Calculated properties

According to DFT-PBEsol, CsCl-type LiAu (Pm-3m, #221) has a density of states N(E) averaged over approximately EF ± 0.2 eV of 0.251 states/eV per atom and a Fermi velocity averaged over the Fermi surface of 8.709 10⁵ m/s.
At the LAK level, NiAl9 (P-6m2) shows a density of states N(E) averaged over approximately EF ± 0.2 eV of 0.362 states/eV per atom.